Compound  Theory  Result
P hopping along O-Si⁴⁺-O at a Si(110)/SiO2 interface, model C (around 5: Si-O-Si 129° and 154°) at +3.0% strain  HSE06 (VASP, on relaxed structures, arrangements: 3)  formation energy (reference: atom in c-Si) 2.85 eV; ΔE of the hop -0.573 eV
As hopping along Si²⁺-O-Sn(for Si³⁺) at a Si(110)/SiO2 interface, model A (across 30: Si-O-Si 151°) at +5.0% strain  r2SCAN (VASP, on a learned potential's structure, spin orbit: False)  formation energy (reference: atom in c-Si) 3.57 eV; ΔE of the hop -1.47 eV
surface oxygen on a monolayer Pt film on Ru(0001) after 1000 × 10⁻⁶ Torr·s of O₂ at 250 K  kinetic Monte Carlo on the mean of r2SCAN and BEEF-vdW  Θ(O) 0.00 ML
silicon diffusion from Si²⁺ via O to Si⁴⁺ in model A of the Si(001)/SiO₂ interface (across-type hop 19, ∠Si–O–Si = 144°)  PET-MAD (a learned potential)  formation energy (reference: atom in c-Si) 4.01 eV; ΔE of the hop 0.175 eV
the insertion of In(CH3) into H3Si-Cl  MP2 (PySCF, basis: jun-cc-pV(Q+d)Z)  BE of the complex 14.80 kJ mol⁻¹; insertion barrier ΔE‡ 59.61 kJ mol⁻¹; E(products) − E(reactants) -58.65 kJ mol⁻¹
Σ9(114) boundary in copper with one carbon atom in each of interstices 1 and 2  PET-MAD (a learned potential)  grain boundary segregation energy per defect -0.000131 eV; grain boundary energy per unit area 0.685 J m⁻²; excess free volume 0.564 Å
oxygen on a monolayer of Pt on Ag(111) at +3% strain  r2SCAN (our DFT code)  energy of adsorption of oxygen at 1/4 ML surface coverage -2.11 eV; incremental adsorption energy of O from 1/4 to 1/2 ML coverage -1.33 eV; incremental adsorption energy of O from 1/2 to 1 ML coverage 0.483 eV; adsorbate-induced work function change at 1/4 ML -0.08 eV
Pt hopping along O-Si⁴⁺-CH2(for O) at a Si(110)/SiO2 interface, model G (around 37: Si-O-Si 158° and 150°) at -0.1% strain  r2SCAN (CP2K, relaxed, arrangements: 3, test path: True)  ΔE of the hop -0.612 eV; energy barrier for the hop 0.519 eV
formation of H₃Si–Al(SiH₃)–OH from Al(SiH₃) and H₃Si–OH by insertion  HSE06 (PySCF)  BE of the complex 45.28 kJ mol⁻¹; insertion barrier ΔE‡ -12.53 kJ mol⁻¹; E(products) − E(reactants) -182.75 kJ mol⁻¹
Se-doped a-Ti₀.₅₀(Si,Ge)0.50/Si₀.₅Ge₀.₅ interface (sample 2, dopant on Si site 4 in layer 1, coordination 4 Ti + 1 Ge + 2 Si)  PET-MAD (a learned potential, unrelaxed)  E_seg (bulk → site) -1.41 eV
Tl hopping along O-Si⁴⁺-O at a Si(001)/SiO2 interface, model A (around 33: Si-O-Si 171° and 154°)  PET-MAD (a learned potential)  ΔE of the hop -1.16 eV; energy barrier for the hop 0.277 eV
Sb_Si defect at film site 4 of Si/a-Ti₀.₅₀Si₀.₅₀ interface sample 23 (coordination environment: 8 Ti, 1 Si)  r2SCAN (VASP, relaxed)  E_seg (bulk → site) -0.765 eV; electron injection barrier shift 0.0637 eV; change in volume relative to the undoped structure 5.04 Å³
Sn dopant occupying Si site 1 in layer 2 of an amorphous Ti₀.₅₀(Si,Ge)0.50 contact to Si₀.₅Ge₀.₅ (2 Ge and 2 Si nearest neighbors, sample 9)  r2SCAN (our DFT code, on VASP's structure, spin orbit: False)  E_seg (bulk → site) 0.0406 eV; electron injection barrier shift 0.018 eV
S migration along Si²⁺–O–Si³⁺ at the Si(001)/SiO₂ interface under +6.0% strain (model B, across site 19, Si–O–Si angle 148°)  PET-MAD (a learned potential)  ΔE of the hop 0.406 eV; energy barrier for the hop 1.02 eV
Σ = 3 (111) boundary in tungsten with boron occupying interstice 1 (3-fold cell)  PET-MAD (a learned potential)  grain boundary segregation energy per defect -2.76 eV; grain boundary energy per unit area 1.52 J m⁻²; excess free volume 0.422 Å
(101̄3) ruthenium grain boundary containing a substitutional sulfur impurity at its compact site  PET-MAD (a learned potential)  grain boundary segregation energy per defect -0.23 eV; excess free volume 0.655 Å